Simulation summary

HLE16 predicts that a F-for-O substitution (F_O) (site 2 of 2) in LiBiZr2O6 in R3 (F doping level: 8.33%) has a net μ_spin per cell of 0.999 μ_B and a largest atomic spin magnetic moment of 0.464 μ_B. HSE06 gives Pd2MnTe4 in I41/amd a mean density of states in a window of roughly ±0.4 eV centred on E_F of 0.487 states/eV per atom, an electron spin polarization in an energy window around E_F of -10.52 % and a largest atomic spin magnetic moment of 4.075 μ_B. HSE06 gives Sc2SbBi in P63/mmc a mean density of states in a window of roughly ±0.4 eV centred on E_F of 0.158 states/eV per atom, an isotropic shear modulus μ (Hill approximation) of 40.50 GPa, a polycrystalline Young's modulus (Hill) of 101.4 GPa, a C11 of 108.9 GPa, a C12 of 42.45 GPa and a C13 of 49.30 GPa. r2SCAN predicts that a neutral Si vacancy (next to 1 Fe, 6 Mn and 6 Si) in Mn3FeSi4 in R3 (32-atom cell, from the pure elements) has a formation enthalpy of 1.90 eV. MACE-MPA-0 (machine-learned potential) gives a Cd-for-Ag substitution (Cd_Ag) in Co7Ag in P1 (1 out of 4) a substitution energy E_sub of 0.01 eV. PBEsol gives a neutral Ir-on-Zn antisite (site 2 of 2) in TaIrZn2 in I-4m2 (32-atom cell) a theoretical ε(lowest unoccupied) − ε(highest occupied) of 0.000 eV. vdW-DF-cx gives Cu2InAlSe4 in I-42m (remark: doubtful: the gap is so narrow that the bands may be crossed or inverted) a theoretical minimum vertical band gap of 0.100 eV. PET-OMAD-S (machine-learned potential) predicts that a Si-for-Sb substitution (Si_Sb) (site 7 of 8) in ordered In0.75Al0.25Sb in Cm (1 out of 16) has a substitution energy E_sub of 0.93 eV. MS-PBEl predicts that Mg3S2Se (100) in Immm (5.6 Å thick) has a theoretical electronic band gap of 1.03 eV. r2SCAN predicts that Na2CdGe2S6 in Cc has a lattice parameter a of 7.339 Å, a unit-cell parameter b of 12.69 Å and a c lattice constant of 11.66 Å. PET-MAD-S 1.6+D3(BJ) (machine-learned potential) predicts that LaOAt in P4/nmm has a volume per atom of 27.1 Å³/atom. LDA gives a neutral Si vacancy (V_Si) (site 1 of 3) in Mg3GeSi4N8 in C2 (32-atom supercell, elemental reference states) (remark: doubtful: it includes the strain energy of another functional's geometry) a formation enthalpy of 5.99 eV. PBEsol gives the neutral K self-interstitial (K_i) in KAgRuCl6 in P312 (simulation box of 27 atoms) a theoretical widest DOS gap near the Fermi level E_F of 1.413 eV and a theoretical ε(lowest unoccupied) − ε(highest occupied) of 0.000 eV. r2SCAN gives V14MoIr in P4/mmm a lattice parameter a of 5.977 Å and a c lattice constant of 5.984 Å. HSE06 predicts that MgCoB in P4/nmm (remark: doubtful: it includes the strain energy of another functional's geometry) has an E_f of -0.03 eV atom⁻¹. PBEsol predicts that DyNiSb2 (100) in P4/nmm (4.3 Å thick) (remark: doubtful) has a mean density of states in a window of roughly ±0.2 eV centred on E_F of 2.132 states/eV per atom. r2SCAN predicts that a neutral Zn interstitial in ScPtZn in Cmcm (36-atom cell) has a maximum host-atom displacement Δr_max of 1.120 Å. HSE06 predicts that a (0001) film of TaAlSi (about 11 Å thick, with indium in place of the outermost aluminum) has a WF of 4.16 eV. r2SCAN gives YMnAl3 in Pm-3m a mean density of states in a window of roughly ±0.4 eV centred on E_F of 0.340 states/eV per atom, an isotropic shear modulus μ (Hill approximation) of 47.28 GPa, a polycrystalline Young's modulus (Hill) of 121.6 GPa, a C11 of 258.1 GPa, a C12 of 12.86 GPa and a C44 of 21.77 GPa. PBEsol predicts that CaPdCuGa2 in I-4m2 has a lowest ω_opt(Γ) (< 0 if imaginary) of 48.23 cm-1. mBEEF gives BaMg2Bi2 (101) in I4/mmm (13.2 Å thick) an ionisation energy of 4.51 eV. MACE-MPA-0+D3(BJ) (machine-learned potential) predicts that In3Ga2AsSb4 in Imm2 has an isotropic shear modulus μ (Hill approximation) of 20.52 GPa, a polycrystalline Young's modulus (Hill) of 54.20 GPa, a Hill-averaged Poisson ratio of 0.321, a H_V (empirical estimate) of 3.098 GPa, a longitudinal acoustic velocity (polycrystalline average) of 3.728 km/s and a polycrystalline shear wave velocity of 1.916 km/s. HSE06 predicts that SnSi7C2Ge6 in Imm2 has a mean density of states in a window of roughly ±0.4 eV centred on E_F of 0.119 states/eV per atom. PBEsol+DMFT predicts that Li8Mn4Br15Cl in Imm2 has a largest paramagnetic-state d-shell local moment at long times of 4.872 μ_B and a largest instantaneous d-shell magnetic moment of 4.885 μ_B. r2SCANh predicts that a Te-for-Br substitution (Te_Br) (site 1 of 2) in SbBrCl3 in P1 (1 out of 6) (remark: doubtful) has a theoretical widest DOS gap near the Fermi level E_F of 1.821 eV. HSE06 gives the (100) surface of Ca2MgSe3 in Immm (4.0 Å film) a theoretical electronic band gap of 3.11 eV. PBEsol predicts that Hf4Zr2TiN7 in R3m has a mean density of states in a window of roughly ±0.4 eV centred on E_F of 0.330 states/eV per atom, an isotropic shear modulus μ (Hill approximation) of 164.2 GPa, a polycrystalline Young's modulus (Hill) of 411.2 GPa, a C11 of 481.2 GPa, a C12 of 156.5 GPa and a C13 of 193.2 GPa. HSE06 gives a Sn-for-P substitution (Sn_P) in LiZnPO4 in I-4 (1 out of 5) (remark: doubtful: it includes the strain energy of another functional's geometry) a substitution energy E_sub of 8.26 eV. PBEsol predicts that NbCo in P21/m has a volume per atom of 13.9 Å³/atom. HSE06 predicts that a neutral In vacancy (V_In) in Ba3InSe4Cl in I4/mcm (36-atom supercell, elemental reference states) (remark: doubtful: it includes the strain energy of another functional's geometry) has a formation enthalpy of 3.81 eV. HSE06 predicts that SrRhZnIn in R3m (remark: doubtful: the average over energy may be far from the value at the Fermi level itself, and can even change the other way) has a mean density of states in a window of roughly ±0.4 eV centred on E_F of 0.443 states/eV per atom. r2SCAN+D3(BJ)-ATM gives a neutral P vacancy (site 2 of 4) in In6P4AsSb in C2 (36-atom cell, from the pure elements) a formation enthalpy of 2.70 eV.